First-principles data

Q: What does PBEsol give for V4Ni3 (P6/mmm)?
A: The density of states within about 0.4 eV of the Fermi level is 1.105 states/eV per atom.

Q: What does HSE06 give for a (001) slab of YGe (I4_1/amd, no. 141) (10.6 Å film)?
A: The calculated band gap is 0.00 eV.
Experimentally, bulk YGe (Cmcm) has a band gap of 0 eV (metallic, no gap).

Task: estimate the r2SCAN+SOC result for a (110) slab of InCaSrN (Cmcm, no. 63) (10.6 Å film).
Answer: work function 2.58 eV

Task: estimate the SOGGA result for Fe2LaPN (Cmcm, no. 63) (remark: doubtful: it includes the strain energy of another functional's geometry).
Answer: energy of formation -0.98 eV/atom

Task: estimate the LDA result for SrH4N2 (I4_1/amd, no. 141).
Answer: calculated band gap 2.07 eV

Q: What does r2SCAN+D3(BJ)-ATM give for In2Ag2AuPd2 (C2/m, no. 12)?
A: The density of states within about 0.2 eV of the Fermi level is 0.302 states/eV per atom.

Q: What does mBJ give for M'-TaYO4 (P2/c, no. 13)?
A: The onset of strong absorption (10 per μm) is 5.902 eV, the reflectance at 589 nm is 11.35 %, the refractive index at 589 nm is 2.016, the extinction coefficient at 589 nm is 0.000, the refractive index at 193 nm is 2.935 and the extinction coefficient at 193 nm is 0.736.

Task: estimate the optB88-vdW result for the neutral carbon self-interstitial in Hf4C3O (Cmmm, no. 65) (32-atom cell, from the pure elements) (remark: doubtful: it includes the strain energy of another functional's geometry).
Answer: defect formation energy 3.69 eV

Q: What does r²SCAN give for tin incorporated on the arsenic sublattice (next to 1 Al, 1 Ga and 2 In) in AlGaInAs3 (C2, no. 5) (1 in 18)?
A: The substitution energy is 1.96 eV.

Q: What does PET-OMat-S (machine-learned potential) give for Hf3Ti4C2N5 (R3m)?
A: The shear modulus (Hill average) is 161.1 GPa, the Young's modulus (Hill average) is 397.3 GPa, the elastic constant C11 is 459.2 GPa, the elastic constant C12 is 136.2 GPa, the elastic constant C13 is 150.8 GPa and the elastic constant C33 is 440.3 GPa.

Q: What does r²SCAN give for a neutral Ge-on-Co antisite (site 3 of 5) in FeCo14Ge (P4/mmm) (32-atom cell)?
A: The density of states within about 0.4 eV of the Fermi level is 0.782 states/eV per atom, the spin polarisation near the Fermi level is -63.75 %, the net spin moment of the cell is 52.77 μB and the largest spin moment on one atom is 2.958 μB.

Task: estimate the r2SCAN+D3(BJ) result for Se substituting for S (site 8 of 8) in HfZr2TiS8 (P1) (1 in 16).
Answer: substitution energy 0.53 eV

Q: What does WC give for a (11-20) slab of Hf2CN4 (P-3m1, no. 164) (8.8 Å film)?
A: The ionization energy is 4.97 eV.

Q: What does PBEsol give for In2Cd2Li2Te5Se (P1, no. 1)?
A: The calculated band gap is 1.04 eV.

Task: estimate the BEEF-vdW result for a (100) slab of CuLa3 (Pnma, no. 62) (3.5 Å film) (remark: doubtful: it includes the strain energy of another functional's geometry).
Answer: surface energy 0.99 J/m2

Task: estimate the HSE06 result for a neutral arsenic vacancy (next to 4 Nb and 2 Ta) in Nb7TaAs3P5 (C2, no. 5) (32-atom cell, from the pure elements) (remark: doubtful: it includes the strain energy of another functional's geometry).
Answer: defect formation energy 4.32 eV

Task: estimate the PET-OMat-S (machine-learned potential) result for sulfur incorporated on the carbon sublattice in RhTi2C (R-3m, no. 166) (1 in 7).
Answer: substitution energy 0.15 eV

Task: estimate the HSE06 result for a (100) slab of Al2Hf3 (P4_2/mnm, no. 136) (7.5 Å film).
Answer: density of states within about 0.2 eV of the Fermi level 0.757 states/eV per atom

Task: estimate the PET-OMat-S (machine-learned potential) result for iron incorporated on the cobalt sublattice in Co4IrTa (F-43m, no. 216) (1 in 16).
Answer: substitution energy -0.07 eV

Q: What does optPBE-vdW give for a neutral O vacancy in ThOHCl (R-3m) (32-atom cell, from the pure elements)?
A: The defect formation energy is 6.39 eV.

Task: estimate the HISS result for iron incorporated on the ruthenium sublattice (site 1 of 2) in Ru2TaTi (Cmmm, no. 65) (1 in 12).
Answer: density of states within about 0.4 eV of the Fermi level 0.297 states/eV per atom, spin polarisation near the Fermi level 1.73 %, net spin moment of the cell 2.179 μB and largest spin moment on one atom 2.643 μB

Task: estimate the PET-OMat-S (machine-learned potential) result for CrMo2WN4 (P-6m2, no. 187).
Answer: volume 9.7 Å³/atom

Q: What does HISS give for a (001) slab of AlIn2 (C2/c, no. 15) (8.9 Å film)?
A: The calculated band gap is 0.00 eV.

Q: What does LDA (VWN) give for Mn3B2 (P4/mbm)?
A: The density of states within about 0.4 eV of the Fermi level is 0.985 states/eV per atom, the spin polarisation near the Fermi level is 29.27 % and the largest spin moment on one atom is 1.325 μB.

Task: estimate the HSEsol result for a (11-20) slab of Ga2In3PSb4 (R3m, no. 160) (4.4 Å film) (remark: doubtful: this k-mesh is coarse for a metal).
Answer: electron affinity 3.66 eV

Q: What does r²SCAN give for a neutral rhodium vacancy in Zn4RhSc (F-43m, no. 216) (24-atom cell)?
A: The mean outward shift of the defect site's first shell of neighbours is 0.011 Å and the largest shift of a host atom is 0.037 Å.

Q: What does HISS give for ordered CdS0.8Se0.2 (R-3m, no. 166)?
A: The calculated widest gap near the Fermi level is 1.085 eV and the calculated gap between filled and empty levels is 1.085 eV.

Q: What does HSE06 give for antimony incorporated on the copper sublattice in CuSr2O3 (Immm, no. 71) (1 in 5) (remark: doubtful: the average over energy may be far from the value at the Fermi level itself, and can even change the other way)?
A: The density of states within about 0.4 eV of the Fermi level is 0.107 states/eV per atom.

Task: estimate the r²SCAN result for Sn2CdPbTe4 (Pmmm, no. 47).
Answer: shear modulus (Hill average) 24.48 GPa, Young's modulus (Hill average) 62.26 GPa, Poisson's ratio (Hill average) 0.272, longitudinal speed of sound in a polycrystal 3.351 km/s, transverse speed of sound in a polycrystal 1.875 km/s and elastic Debye temperature 196.1 K

Q: What does SOGGA give for NiRbCsCl5 (Imm2, no. 44)?
A: The volume is 29.7 Å³/atom.

Q: What does LDA give for Ru substituting for Be in zinc-blende BeSe (F-43m) (1 in 27) (remark: doubtful)?
A: The calculated widest gap near the Fermi level is 0.656 eV.
In experiments on undoped BeSe (F-43m), the band gap is 4.0 eV.

Task: estimate the HISS+SOC result for a (110) slab of ZrLu2O5 (Cmcm, no. 63) (7.6 Å film).
Answer: calculated band gap 5.81 eV